Calculated properties

GGA-PBE gives zinc-blende SiGe(110) surface (space group No. 216) (6.0 Å film, hydrogen-capped) a distance between the film's outermost nuclei other than H of 3.902 Å and a shortest distance between two atoms other than H of 2.410 Å.

GGA-PBEsol gives SnSiGe2(11-20) surface (space group No. 156) (4.1 Å film, hydrogen-capped) a distance between the film's outermost nuclei other than H of 2.152 Å and a shortest distance between two atoms other than H of 2.385 Å.

GGA-PBE predicts that hexagonal diamond Si(10-10) surface (16.7 Å film, hydrogen-capped) has a distance between the film's outermost nuclei other than H of 14.38 Å and a shortest distance between two atoms other than H of 2.355 Å.

GGA-PBE gives the (10-10) surface of lonsdaleite (C) (space group P63/mmc) (17.4 Å film, hydrogen-capped) a distance between the film's outermost nuclei other than H of 15.90 Å and a shortest distance between two atoms other than H of 1.533 Å.

GGA-PBEsol gives 4H-SiC(10-10) surface (10.7 Å film, hydrogen-capped) a distance between the film's outermost nuclei other than H of 9.743 Å and a shortest distance between two atoms other than H of 1.874 Å.

GGA-PBEsol gives Ge2Si(11-20) surface (space group No. 156) (5.9 Å film, hydrogen-capped) a distance between the film's outermost nuclei other than H of 3.969 Å and a shortest distance between two atoms other than H of 2.389 Å.

GGA-PBEsol gives BC8 Sn(110) surface (11.2 Å film, hydrogen-capped) a distance between the film's outermost nuclei other than H of 10.76 Å and a shortest distance between two atoms other than H of 2.786 Å.

GGA-PBE gives SiSn(100) surface (space group No. 25) (10.7 Å film, hydrogen-capped) a distance between the film's outermost nuclei other than H of 8.869 Å and a shortest distance between two atoms other than H of 2.357 Å.